DFT results

Calculations on SiH2Br2 adsorbed on Mo(111) with rev-vdW-DF2 (remark: some starts fell apart, so it may be short-lived) yield a ΔZPE_ads of -0.04 eV, a Bader charge on the adsorbate (net) of -0.13 e, a work-function difference between the surface with and without the adsorbate, one adsorbate per 1.2 nm² of -0.57 eV and a top harmonic vibrational frequency of the adsorbed species of 2150 1/cm.